| crystal | symmetry | theory | magnetic moment [μB/atom] |
|---|---|---|---|
| AlNbV2O9 | C2/m | r²SCAN | 0.00 |